Simulation summary

TiV5Al2C4 (space group P3m1, #156) was studied in HSE, where its calculated energy gap equals 0.0 eV.

Na2Pd3O4 (space group Immm, #71) (-1% [001] uniaxial strain) was studied in HSE, where its volume per atom equals 12 Å3/atom.

ordered Hg0.2Zn0.8Te (space group Imm2, #44) was studied in HISS, where its calculated smallest valence-to-conduction band gap at the same k-point equals 1.934 eV.

cubic perovskite CsYbCl3 (+1.6% [110] uniaxial strain) was studied in LDA, where its calculated smallest valence-to-conduction band gap at the same k-point equals 0.689 eV.

Within HSE, ScY4N5 (space group I4/m) (on the lattice of ScIn4N5) is found to have a mean nearest-neighbour distance of 2.258 Å and an Y-site bond length averaged over the 6 nearest neighbours of 2.320 Å.

Within HLE17, NaLiBe2Sb2 (space group P-3m1) (+1.2% uniaxial strain along [11-20]) is found to have a calculated smallest valence-to-conduction band gap at the same k-point of 1.588 eV.

Within LDA, Mg3RhAl3Si2 (space group P-62m, #189) is found to have a ΔHf of -0.4 eV atom⁻¹.

Within LDA, ordered Cd0.5Mg0.5O (space group P4/mmm, #123) (remark: without LO-TO splitting) is found to have a highest optical phonon frequency at Γ of 505 cm^-1.